Crystal & Space group & System & Method & Remark & Result \\
\hline
interstitial H near the interface of Al2O3 on Ge(001) & - & 0.7 Å into the amorphous Al2O3 from interface 1, the upper (001) face of Ge against Al2O3, bonded to 1 O at charge +1, bonded to 1 O at charge -1 & HSE & one site in one model; the H stays a proton, with its electrons on the stack's own atoms & spin-only total magnetic moment of the supercell, charge state 0 1 μ_B; minimum bond length at the H atom (H–O bond), charge state 0 0.976 Å; IAO charge on the hydrogen atom (q = 0) 0.41 e; largest atomic Hirshfeld spin population, on Ge, charge state 0 0.24 μ_B \\
bare Co(0001) & - & C atom (in C2H6Al; bonded to 3 H and Al; one of 2 alike) of the adsorbed product of the step AlMe3 → AlMe2* + Me*, coverage 1.19 per nm² & r2SCAN ΔSCF on r2SCAN+rVV10 geometries & its lab check passed, but had no case like this; the product may have lower forms & C 1s binding energy (referenced to the Fermi level, calibrated to one measured line) 283.01 eV \\
Si dangling bond (backed by three O) with added S near the interface of SiO2 on Si0.75Ge0.25(001) strained to Si & - & 3.6 Å into the amorphous SiO2 from interface 2 & HSE & one site in one model & spin-only total magnetic moment of the supercell, charge state -1 0.00 μ_B; minimum bond length at the S atom (S–Si bond), charge state -1 2.009 Å; IAO charge on the sulfur atom (q = -1) -0.80 e \\
Hf solute at a Σ17 [001](410) symmetric tilt GB in fcc Cu & - & one solute atom per 0.79 nm² & r²SCAN & only its sign was checked against measurements & Rice-Wang change in work of separation per solute atom, solute at its most stable site on either fracture surface (negative if embrittling) 1.24 eV; Δ(2γ_int), solute at its most stable site on either fracture surface 0.25 J/m2 \\
amorphous indium zinc oxide with an atomic In:Zn ratio of 1:1 & - & Zn atom (bonded to 4 O; 3.91 Å from the defect) at interstitial H (charge -1; as H on metal; nearest metals Zn at 1.6 Å, In at 2.0 Å, In at 2.7 Å, Zn at 2.7 Å and Zn at 2.8 Å) & LAK on r2SCAN geometries & such values missed their lab check; a learned potential made the glass; usually not the lowest form at this charge; includes a lasting rearrangement of the glass & C_Q(⁶⁷Zn) -22.0 MHz \\
clean a-InGaZnO₄ slab & - & C atom (in C6H16NSi; bonded to 3 H and C; one of 4 alike) of reacted SiH3(NiPr2) (split into C6H16NSi (on Ga and O) and H (on Zn)), coverage 0.86 per nm² & PBEsol ΔSCF on r2SCAN+rVV10 geometries & not checked against measurements; one small patch, and a learned potential made the glass; other products may be lower & C 1s binding energy shift relative to C bonded to 3 H and C in gas-phase SiH₃(NiPr₂) 0.37 eV \\
α-quartz SiO2 & P3221 & Hf on Si's site next to Mg on Si's site, charge -1, spin 1/2, about C1 symmetry, nucleus: O with 1 Hf at 2.01 Å and 1 Mg at 2.03 Å, with the most spin & HSE & HSE06, which gave the structure, may spread the hole too far & isotropic ¹⁷O hyperfine constant A_iso -43.1 MHz; anisotropic part b of the ¹⁷O hyperfine interaction (A∥ = a_iso + 2b) -116 MHz; electric quadrupole interaction constant eQV_zz/h of O-17 -14.3 MHz; η 0.05; spin-up minus spin-down electron count in the atom's Voronoi cell 0.794 electrons; site-projected net spin of s character (PAW sphere) 0.011 electrons \\
encounter complex of WBr₅ and SiHCl preceding the gas-phase insertion that yields W(SiHBrCl)Br₄ & - & doublet & PBE0-D3(BJ)//ωB97X-D3(BJ) & not checked against measurements; strong spin-orbit coupling is left out & enthalpy relative to the separated reactants at 298 K -132.3 kJ mol⁻¹ \\
hydrogen-terminated germanium (100) 2×1 surface with one hydrogen atom on every dimer atom & - & ordered monolayer of the alkene C13H24 (Ge-H* + R-CH=CH2 → Ge-CH2CH2R*, R = undec-10-enyl), 3.13 molecules per nm², 1 per cell & rev-vdW-DF2 & not checked against measurements & ΔE_rxn per molecule (vs uncoated surface + gas, negative if favourable) -2.21 eV; grafting energy per unit area from the vapour onto the ungrafted surface (negative = favourable) -6.9 eV/nm² \\
bare Si0.5Ge0.5(100), with buckled dimers (p(2×2)) & - & O atom (in O3Ru; bonded to Ru, and to Si of the surface) of reacted RuO4 (split into ORu (on Ge and Si), 2 × O (on Ge and Si) and O (on Si)), coverage 0.82 per nm² & PBEsol ΔSCF on r2SCAN+rVV10 geometries & its lab check passed, but had no case like this; one random arrangement of the alloy; other products may be lower & O 1s binding energy (referenced to the vacuum level of the adsorbate-free surface, calibrated to one measured line) 534.35 eV \\
CH3OH adsorbed on Mo(110) precovered with 1.1 PhMe per nm² & - & 1.75 nm² cell & rev-vdW-DF2 & this method missed its lab check on clean surfaces & chemisorption or physisorption energy (negative if bound) -0.75 eV \\
an intermediate of the gas-phase reaction Hf(CH3O)3Cp + Si(OH)3(Si(OH)3) → Hf(Si(OH)3)(CH3O)2Cp + Si(OH)3(OCH3) & - & singlet, whose only reacting bonds are the old Hf-O and the new Si-O; second reactant: a molecular model of an oxygen vacancy, which is an Si-Si bond; surface modeled: silica & PBE0-D3(BJ)//ωB97X-D3(BJ) & not checked against measurements & enthalpy relative to the separated reactants at 298 K -22.6 kJ mol⁻¹ \\